DFT results

r²SCAN gives intermetallic V8Cr (I4/mmm) a plasma energy of 4.48 eV, an RMS Fermi velocity of 2.82 ×10⁵ m/s, a λ × ρ_0 of 7.47 ×10⁻¹⁶ Ω m², a ħω_p,min of 3.76 eV, an ω_p,max of 5.66 eV and a best-axis ρλ of 4.72 ×10⁻¹⁶ Ω m².